P2 Se6 Sn1 Sr1 (P21, monoclinic) by r2SCAN+rVV10 → mass density 4.70 g/cm³, formation energy ΔE_cp relative to the most competing phases 12 meV per atom, cohesion energy 3.58 eV/atom
Al1 O2 Rb1 (Fd-3m, cubic) by r2SCAN meta-GGA → mass density 3.71 g/cm³, formation energy ΔE_cp relative to the most competing phases 21 meV per atom, cohesion energy 5.27 eV/atom
cubic Cs2NaLaBr6 by DFT (PBEsol) → mass density 3.99 g/cm³; vs lab value: Cs2NaLaBr6 (elpasolite): density 3.93 g/cm³ (single crystal, Ce-doped)
Mg4 Pd1 Pt3 (P4/mmm, tetragonal) by r2SCAN meta-GGA → mass density 10.56 g/cm³, formation energy ΔE_cp relative to the most competing phases 0 meV per atom, cohesion energy 4.37 eV/atom, total density of states (TDOS) at E_F 0.20 per eV per atom
ZrTi3Sb2 (P4/mmm) by r2SCAN meta-GGA → mass density 6.66 g/cm³, formation energy ΔE_cp relative to the most competing phases 17 meV per atom, cohesion energy 4.76 eV/atom, total density of states (TDOS) at E_F 0.49 per eV per atom
As1 Hg1 S3 (P-1, triclinic) by r2SCAN+rVV10 → mass density 5.25 g/cm³, formation energy ΔE_cp relative to the most competing phases 51 meV per atom, cohesion energy 2.72 eV/atom
H2 Pd1 Sr1 (P4/mmm, tetragonal) by r2SCAN meta-GGA → mass density 5.97 g/cm³, formation energy ΔE_cp relative to the most competing phases 31 meV per atom, cohesion energy 3.22 eV/atom, total density of states (TDOS) at E_F 0.24 per eV per atom
Na2Zr2P2O (I4/mmm) by r2SCAN+rVV10 → mass density 3.71 g/cm³, formation energy ΔE_cp relative to the most competing phases 196 meV per atom, cohesion energy 4.91 eV/atom, total density of states (TDOS) at E_F 0.33 per eV per atom
Cd1 Cl2 (R-3m, rhombohedral) by r2SCAN+D4 → mass density 4.04 g/cm³, formation energy ΔE_cp relative to the most competing phases -135 meV per atom; vs lab value: density 4.049 g/cm³ (C19)
Ca2 Si3 Zn1 (P-6m2, hexagonal) by r2SCAN meta-GGA → mass density 3.05 g/cm³, formation energy ΔE_cp relative to the most competing phases 59 meV per atom, cohesion energy 3.71 eV/atom, total density of states (TDOS) at E_F 0.31 per eV per atom
ScSn (I41/amd) by r2SCAN meta-GGA → mass density 6.00 g/cm³, formation energy ΔE_cp relative to the most competing phases -21 meV per atom, cohesion energy 4.34 eV/atom, total density of states (TDOS) at E_F 0.27 per eV per atom
Os2 Si1 V2 W1 (Cmmm, orthorhombic) by r2SCAN meta-GGA → mass density 14.19 g/cm³, formation energy ΔE_cp relative to the most competing phases 76 meV per atom, cohesion energy 6.68 eV/atom, total density of states (TDOS) at E_F 0.39 per eV per atom
H1 Ho1 Pd1 S1 (P4/nmm, tetragonal) by r2SCAN meta-GGA → mass density 8.76 g/cm³, total density of states (TDOS) at E_F 0.058 per eV per atom
Cl2 Te3 (C2221, orthorhombic) by r2SCAN+D4 → mass density 4.31 g/cm³, formation energy ΔE_cp relative to the most competing phases 58 meV per atom; vs lab value: Cl2 Te3 (P21/c): density 4.98 g/cm³ (single crystal, X-ray density, X-ray diffraction)
Ag1 Cs1 Mo1 O4 (I-4, tetragonal) by r2SCAN meta-GGA → mass density 4.31 g/cm³, formation energy ΔE_cp relative to the most competing phases 13 meV per atom, cohesion energy 4.72 eV/atom
rock-salt YbSe by r2SCAN+rVV10 → mass density 8.65 g/cm³, formation energy ΔE_cp relative to the most competing phases -474 meV per atom, cohesion energy 4.77 eV/atom, total density of states (TDOS) at E_F 0.47 per eV per atom
Si3 Tc5 (Pbam, orthorhombic) by r2SCAN meta-GGA → mass density 8.96 g/cm³, cohesion energy 5.93 eV/atom, total density of states (TDOS) at E_F 0.89 per eV per atom; vs lab value: Si3 Tc5 (phase not stated): density 8.968 g/cm³ (X-ray)
As1 C2 Th3 (P-3m1, trigonal) by r2SCAN meta-GGA → mass density 10.06 g/cm³, formation energy ΔE_cp relative to the most competing phases -6 meV per atom, cohesion energy 6.81 eV/atom, total density of states (TDOS) at E_F 0.27 per eV per atom
Ga3 Zr2 (Fdd2, orthorhombic) by r2SCAN meta-GGA → mass density 7.25 g/cm³, formation energy ΔE_cp relative to the most competing phases -3 meV per atom, cohesion energy 4.67 eV/atom, total density of states (TDOS) at E_F 0.46 per eV per atom
gamma-LiBO2 by r2SCAN+rVV10 → mass density 2.92 g/cm³, formation energy ΔE_cp relative to the most competing phases -42 meV per atom, cohesion energy 6.01 eV/atom; vs lab value: LiBO2 (phase not stated): density 2.18 g/cm³ (298 K, monoclinic)
Ac1 H3 Li1 (Pm-3m, cubic) by BEEF-vdW → mass density 6.42 g/cm³, total density of states (TDOS) at E_F 0.39 per eV per atom
I2 Sn1 (Pnma, orthorhombic) by r2SCAN+rVV10 → mass density 5.34 g/cm³, formation energy ΔE_cp relative to the most competing phases 6 meV per atom, cohesion energy 2.64 eV/atom; vs lab value: I2 Sn1 (C2/m): cohesive energy 2.27 eV per atom (heats of formation); I2 Sn1 (monoclinic, C2/m): density 5285 kg/m³ (298 K)
Ag1 Li1 S4 Y2 (R-3m, rhombohedral) by r2SCAN meta-GGA → mass density 4.16 g/cm³, formation energy ΔE_cp relative to the most competing phases 21 meV per atom, cohesion energy 4.89 eV/atom
As1 O4 Tl3 (P63, hexagonal) by r2SCAN+rVV10 → mass density 7.93 g/cm³, formation energy ΔE_cp relative to the most competing phases -79 meV per atom, cohesion energy 3.89 eV/atom